First-principles data

Crystal, Space group, Method, Plasma frequency ω_p [eV], Fermi-surface rms average of v_F [×10⁵ m/s], λ × ρ_0 [×10⁻¹⁶ Ω m²], Lowest plasma frequency ω_p [eV], Highest plasma frequency ω_p in any direction [eV], ρ × λ (best axis) [×10⁻¹⁶ Ω m²]
Co3Cu3Te8, R-3m, DFT-r2SCAN, 3.13, 4.65, 24.6, 3.05, 3.18, 23.0
Ag3TiZn4, P4/mmm, DFT-r2SCAN, 5.53, 7.47, 13.1, 4.25, 6.07, 11.1